crystal	space group	case	method	remark	result
α-alumina	-	calcium–carbon complex (Ca_Al–C_O), charge -1, spin 1, about C1 symmetry, nucleus: O with 4 Al at 1.85 to 1.97 Å, 2.66 Å from the atom with the most spin	HSE	-	¹⁷O isotropic hyperfine coupling constant -16.3 MHz; anisotropic ¹⁷O hyperfine coupling constant b (A∥ = a + 2b) -3.62 MHz; C_Q(¹⁷O) 2.16 MHz; asymmetry of the EFG tensor 0.39; Voronoi spin population of the atom 0.046 electrons; s-projected spin magnetization within the atom's PAW sphere 0.004 electrons
gas-phase protolysis RhCp(CO)2 + CH3C(O)OH → Rh(CH3C(O)O)(CO)2 + CpH	-	-	transition-state theory with Eckart tunneling on ωB97M-V//ωB97X-D3(BJ)	this method missed its lab check on rates; part of the path wasn't followed, so the barrier may be higher	log₁₀[k_∞(100 °C)/(cm³ molec⁻¹ s⁻¹)] -28.3; log₁₀[k_∞(200 °C)/(cm³ molec⁻¹ s⁻¹)] -25.7; log₁₀[k_∞(300 °C)/(cm³ molec⁻¹ s⁻¹)] -23.9; log₁₀[k_∞(400 °C)/(cm³ molec⁻¹ s⁻¹)] -22.6
(111) face of bare aluminum	-	ordered monolayer of the thiol C11H22S (R-SH → RS* + ½ H2, R = undec-10-enyl)	r2SCAN+rVV10 on rev-vdW-DF2 geometries	not checked against measurements; a thicker slab binds a little more weakly; a small difference, which magnifies errors	incremental reaction energy per added molecule (3.63 → 4.15 nm⁻², negative if exothermic) -1.6 eV; incremental reaction energy per added molecule (4.15 → 4.84 nm⁻², negative if exothermic) -1.4 eV
Cl_O defect in a-In-Ga-Zn-O with a cation ratio of In:Ga:Zn = 1:1:2	-	-	HISS	a learned potential made the glass; not checked against measurements; the sites that gave a value needn't be typical	standard deviation over sites of the Fermi level, counted upwards from the conduction band minimum, at which the ion takes two electrons and parts into a neutral O vacancy and a distant ion (charge +1) 0.29 eV
wurtzite AlN	P63mc	Ag on Al's site, charge +1, spin 3/2, about C3v symmetry, nucleus: Al with 4 N at 1.87 to 1.89 Å, 3.17 Å from the atom with the most spin, mean of 6 alike	HSE	the isotropic part lacks core polarization	smallest-magnitude principal value of the ²⁷Al hyperfine tensor -4.76 MHz; principal ²⁷Al hyperfine coupling of second-largest magnitude -5.95 MHz; largest-magnitude principal component of A(²⁷Al) -6.11 MHz
alpha-cristobalite SiO2 (101) surface carrying 4.9 × 10¹⁴ single silanols/cm²	-	band of the Si-O stretch of OH bonded to Si (mixed with the bend of OH bonded to Si; motion of the slab's own bonds; one mode per cell) at the reacting site before the step Hf-O-H* + Zr(NMe2)4 → Hf-O-Zr(NMe2)3* + HNMe2 (earlier: HfCl4 binds at O-H and loses Cl as HCl, then H2O replaces the grafted group's Cl with OH, releasing HCl (three times)), 1.6 nm² cell	r2SCAN+rVV10	-	mean length of the bonds involved in the stretch 1.614 Å; bond-parallel Cartesian force constant k_∥ between the two bonded atoms 28.0 eV/Å²; weight of the assigned motion in the band 48 %
dissociation of NH2* into NH* and H* on the Si-terminated (112) surface of tetragonal MoSi2 precovered with 16.9 Si/nm²	-	1.24 nm² cell	RPBE//rev-vdW-DF2	the surface itself rearranges; the layer rearranges into a lower form than its reference; the layer has a lower arrangement that the search missed; counts from the reactant's rearranged layer	E_a from the adsorbed reactant 1.26 eV
Cl-covered Si(001)-2×1	-	reaction PH3(g) + Cl* → PH2* + HCl(g) (exchange with a surface group; the two bonds swap partners) at a surface Si atom, 2.36 nm² cell	ωB97M-V//r2SCAN+rVV10 with a CCSD(T) cluster correction	not checked against measurements	activation energy of the reverse step, largest rise from a minimum to a saddle 0.29 eV
the aqueous cleavage of the Si-N bond of Si(NH2)(OH)2-NHSiH3 (a cluster model of silicon nitride) by H2F3⁻	-	3 further explicit waters, etchant at 1 mol/L, associative path	ωB97M-V/SMD//B3LYP-D4	this method missed its lab check; the change with temperature is unreliable; probably overstates the barrier, as another protonated group would leave first; ωB97M-V's Si-N barriers are far below those from measured etch rates	Gibbs free energy barrier at 80 °C (largest rise from the reactants or any preceding minimum) 41.5 kJ mol⁻¹; log₁₀(k_TST/s⁻¹) per bond (80 °C, [etchant] = 1 M) 6.7
step Ir(acac)3* → Ir(acac)2* + acac* on the (111) face of iridium precovered by 3.1 C2H5 adsorbates per nm²	-	1.61 nm² cell, acac: acetylacetonate	RPBE//rev-vdW-DF2	the clean surface was searched harder than the layer; DFT didn't follow the whole path; the clean surface's value is doubtful	change in transition-state energy from the clean surface, with both energies relative to the gas 2.33 eV
diamond-cubic germanium	-	tungsten at a substitutional site, at the measured lattice, charge -1, spin 1/2, about D2d symmetry, nucleus: W with 4 Ge at 2.44 to 2.45 Å, part of the defect and with the most spin	r2SCAN on HSE06 geometries	-	Voronoi spin population of the atom 0.851 electrons
Si0.5Ge0.5(100)-(2×1) slab whose dimer atoms each carry one H	-	adsorbed product of the step Si-H* + Ti(NMe2)4 → Si-Ti(NMe2)3* + HNMe2, coverage 0.82 per nm²	r2SCAN on r2SCAN+rVV10 geometries	one random arrangement of the alloy; the product may have lower forms	adsorbate-induced vacuum level shift relative to the adsorbate-free surface -0.96 eV
bare Re(0001)	-	ordered monolayer of the carboxylic acid C9H18O2 (R-COOH → RCOO* + ½ H2, R = octyl), 4.36 molecules per nm², 2 per cell	optB88-vdW on rev-vdW-DF2 geometries	this kind of calculation missed its lab check; such changes were mostly too negative; noisy by about 0.05 eV	ΔWF upon coating -1.75 eV
H interstitial in amorphous In-W-O (In:W = 5:1)	-	165-atom sample no. 6	r²SCAN	a learned potential made the glass; not checked against measurements	mean relative energy of all O-site configurations vs. the lowest-energy structure found, charge +1 0.85 eV; std. dev. of E over all O sites, charge state +1 0.34 eV
polar orthorhombic hafnium oxide	Pca2_1	zirconium–nitrogen complex (Zr_Hf–N_O), charge 0, spin 1/2, on the O site with 3 Hf at a mean 2.10 Å, about C1 symmetry, nucleus: Hf with 6 O at 2.04 to 2.26 Å and 1 N at 2.18 Å, 2.18 Å from the atom with the most spin	PBEsol on HSE06 geometries	the electron may be partly the host's own	Voronoi spin population of the atom -0.005 electrons
amorphous oxide of In and Zn in the atomic ratio 1:1	-	O atom (bonded to 3 In and 1 Zn; 2.58 Å from the defect) at an O vacancy with one H 2.2 Å away (charge -1; as H on metal; the missing O was bonded to 2 In and 1 Zn; the metals nearest to the vacant site are In at 1.6 Å, In at 1.8 Å, Zn at 2.3 Å, In at 3.2 Å and In at 3.3 Å)	LAK on r2SCAN geometries	such values missed their lab check; a learned potential made the glass; the structure isn't a minimum in HSE06; it may ionize in a larger cell; metals trap two of the electrons, and in HSE06 such forms are almost never as stable as charge +1	¹⁷O QCC (C_Q) -1.24 MHz
CH3CH(CH3)OH* → CH3CH(CH3)O* + H* on Mo(110) precovered with 3.6 PF3/nm²	-	1.12 nm² cell	harmonic transition-state theory on rev-vdW-DF2	this method missed its lab check on clean surfaces' barriers; may be too fast, as any rise to the separated fragments isn't counted	log10(k_1/s⁻¹), forward step, T = 200 °C 10.0; log10(k_1/s⁻¹), forward step, T = 300 °C 10.5; log10(k_1/s⁻¹), forward step, T = 400 °C 10.9
amorphous In-Ga-Zn oxide (In:Ga:Zn = 1:1:4)	-	In atom (neighbours O at 2.07, 2.11, 2.12, 2.16 and 2.19 Å; nearest metal Zn at 3.05 Å), defect-free, quenched sample 5	r2SCAN ΔSCF	not checked against measurements; a learned potential made the glass	In 3d core-level binding energy shift relative to the In average in the defect-free film -0.14 eV
amorphous mixed oxide of indium, gallium and zinc in the atomic proportions 3:1:2	-	O atom (neighbours Ga at 1.81 Å (which has 4 O), Zn at 2.00 Å (4 O), In at 2.22 Å (6 O)), defect-free, quenched sample 5, 1 eV broadening, energy scale calibrated to ZnO's measured peak	r2SCAN with a full core hole	not checked against measurements; a learned potential made the glass	cross section at the 1st of 4 maxima in the O K-edge NEXAFS spectrum 0.87 Mb; O K-edge XANES peak height (absolute cross section, 2nd of 4 peaks) 0.87 Mb; absolute height of the 3rd of 4 oxygen K-edge absorption peaks 0.78 Mb; maximum cross-section of the 4th of 4 peaks in the O K-edge absorption spectrum 0.53 Mb
tetragonal TiAlN2	I4_1/amd	V_Ti–He complex, He next to 6 N, one Al atom moved from its own site to a site of Ti	PBEsol on rescaled r2SCAN geometries	not checked against measurements; the lone vacancy reconstructs, with one Al atom moved from its own site to a site of Ti	E_b of interstitial He to the vacancy (no ZPE, E_b > 0 for attraction) 3.91 eV; zero-point-corrected vacancy binding energy E_bind of interstitial He (ZPE from r2SCAN, positive when binding is favorable) 3.96 eV
thermal ALD of Ni2Al3 on Al-terminated Ni2Al3(10-11) using Ni(allyl)Cp followed by Al(C2H5)3	-	doses: 10 Pa for 2 s then 100 Pa for 10 s, with 5 s purges	a mean-field microkinetic model on rev-vdW-DF2 (worse than guessing on published processes)	this model missed its lab check; growth from the precursor alone may be false; the model has no sink for the precursor's carbon, so any that stays limits growth; no growth of Ni2Al3, with solid C favoured; that may be false, as this functional puts deposition too far uphill; the co-reactant alone keeps depositing its own metal	net growth per cycle (GPC) of Al at 300 °C 0.00 atoms/nm²; net growth per cycle (GPC) of Ni at 300 °C 0.00 atoms/nm²; net growth per cycle (GPC) of Al at 400 °C 0.00 atoms/nm²; net growth per cycle (GPC) of Ni at 400 °C 0.00 atoms/nm²
β-Si3N4(0001) terminated with 6.0 NH2 and 6.0 NH groups per nm²	-	reaction N-Si(SiCl3)(NH2)2* + NH3 → N-Si(NH2)3* + SiHCl3 (co-reactant's ligand exchange; following N-H* + Si2Cl6 → N-Si(SiCl3)Cl2* + HCl and then N-Si(SiCl3)Cl2* + NH3 → N-Si(SiCl3)Cl(NH2)* + HCl and then N-Si(SiCl3)Cl(NH2)* + NH3 → N-Si(SiCl3)(NH2)2* + HCl; the grafted Si is bonded to one NH of the surface; SiCl3 = trichlorosilyl), 1.50 nm² cell	r2SCAN+rVV10	-	zero-point vibrational energy (ZPVE) correction to the barrier from the adsorbed state 0.07 eV; zero-point vibrational energy (ZPVE) correction to the transition state energy with respect to the isolated reactants 0.14 eV; ZPE correction to E_ads (before reaction) 0.07 eV; zero-point vibrational energy (ZPVE) correction to the energy of reaction, from separated reactants to separated products 0.02 eV
amorphous In-Ga-Zn oxide (In:Ga:Zn = 3:1:1)	-	O atom (neighbours In at 2.11 Å (which has 6 O), In at 2.11 Å (5 O), In at 2.17 Å (6 O), In at 2.58 Å (4 O); 3.72 Å from the defect) at an O vacancy holding one H (charge -1; as H on metal; the missing O was bonded to 2 In and 2 Zn; nearest metals Zn at 1.9 Å, In at 2.2 Å, In at 2.3 Å, Zn at 2.3 Å and Zn at 3.0 Å)	HSE06 on r2SCAN geometries	such values missed their lab check; a learned potential made the glass; it may ionize in a larger cell; metals trap two of the electrons, and in HSE06 such forms are almost never as stable as charge +1	¹⁷O QCC (C_Q) -1.71 MHz; asymmetry η_Q of the quadrupole coupling tensor 0.26
H2 adsorbed on the mixed aluminum/rhodium-terminated (110) face of RhAl already carrying 15.8 aluminum adatoms per square nanometer	-	1.01 nm² cell	rev-vdW-DF2	-	net Bader charge of the adsorbate -0.02 e; change in surface work function after adsorption 0.01 eV; top harmonic vibrational frequency of the adsorbed species 4260 cm-1
amorphous oxide of Ga and Zn in the atomic ratio 1:1	-	O atom (bonded to 2 Ga and 1 Zn; to 2 Ga and 2 Zn without the defect; 3.69 Å from the defect) at an O vacancy (charge +2; the missing O was bonded to 2 Ga and 1 Zn; nearest metals Zn at 2.1 Å, Ga at 2.1 Å, Ga at 2.5 Å, Ga at 3.1 Å and Ga at 3.7 Å)	LAK on r2SCAN geometries	such values missed their lab check; a learned potential made the glass; includes a lasting rearrangement of the glass; the sign means little, as η is near 1	¹⁷O QCC (C_Q) 4.80 MHz
reaction Al(CH3)3I* → Al(CH3)2I* + CH3* on Al/Cu-terminated θ-CuAl2(101)	-	-	harmonic transition-state theory on r2SCAN+rVV10//rev-vdW-DF2	the same calculation in rev-vdW-DF2 missed its lab check on barriers	log10(k_1/s⁻¹), forward step, T = 200 °C 2.8; log10(k_1/s⁻¹), forward step, T = 300 °C 4.5; log10(k_1/s⁻¹), forward step, T = 400 °C 5.7
near-surface S out-diffusion in Pd(111)	-	1.7 S atoms/nm², from its most stable site 2.15 to 4.3 Å deep to that up to 2.15 Å deep	rev-vdW-DF2 + harmonic transition-state theory	not checked against measurements; the saddle leads to a state with a displaced host atom	common logarithm of the first-order rate constant (s⁻¹) at 200 °C 6.4; common logarithm of the first-order rate constant (s⁻¹) at 300 °C 7.6; common logarithm of the first-order rate constant (s⁻¹) at 400 °C 8.4
N on O's site near the interface of amorphous HfO2 on amorphous InGa3Zn2O8	-	1.5 Å into the amorphous InGa3Zn2O8 from interface 1, at a site bonded to 2 Ga + 1 Hf	r²SCAN	one site in one model; a metastable level in HSE06; the glass itself may hold the carrier; the same calculation in HSE06 missed its lab check	trap energy E_T − E_V for the 0/-1 transition, with respect to the a-InGa3Zn2O8 valence band 1.18 eV
amorphous InGaZnO4 of low density (5.53 g/cm³)	-	O atom (bonded to 1 In, 1 Ga and 1 Zn; 2.57 Å from the defect) at an O vacancy holding two H (charge 0; as two H on metals; the missing O was bonded to 3 In and 1 Ga; nearest metals Ga at 1.9 Å, In at 2.3 Å, In at 2.4 Å, In at 2.8 Å and Zn at 3.3 Å)	r²SCAN	not checked against measurements; a learned potential made the glass; includes a lasting rearrangement of the glass; with the core hole its sign may differ	initial-state ΔBE(O 1s) vs. the O mean in the defect-free film -0.37 eV; O 1s binding energy shift without final-state effects, relative to the same atom in the absence of the defect 0.06 eV
reaction Al(C2H5)2* + ZrCpCl3* → Al(C2H5)2Cl* + ZrCpCl2* on Al-terminated D023-ZrAl3(110)	-	-	harmonic transition-state theory on r2SCAN+rVV10//rev-vdW-DF2	the same calculation in rev-vdW-DF2 missed its lab check on barriers; a reactant or product has no intact minimum; further bonds break past the saddle	base-10 logarithm of the per-site reverse rate constant in s⁻¹ at 300 °C and unit coverages 4.6
BN	F-43m	Be on B's site next to a vacancy of N, charge -1, spin 1/2, about Cs symmetry, nucleus: B with 3 N at 1.54 to 1.57 Å, with the most spin	PBEsol on HSE06 geometries	-	isotropic component of the boron-11 hyperfine interaction 241 MHz; axial part b of the boron-11 hyperfine tensor (where A∥ = a + 2b) 32.4 MHz; boron-11 quadrupole coupling constant (QCC) -0.71 MHz; Voronoi spin population of the atom 0.454 electrons
Zr–N bond cleavage in ZrF3-NHZr(OH)3 (a cluster model of an oxidized zirconium nitride surface) by HF2⁻ in aqueous solution	-	3 further explicit waters, etchant at 1 mol/L, a path on which the metal first binds the new group	ωB97M-V/C-PCM//B3LYP-D4	this method missed its lab check; the change with temperature is unreliable; the metal has fewer neighbors than in many solids, so may react far more easily than its film; the metal may hold too few waters; ωB97M-V's barriers on metals are below measured ones; forms with a further bridge, which can be much lower, were left out	log₁₀(k_TST/s⁻¹) per bond (80 °C, [etchant] = 1 M) 4.3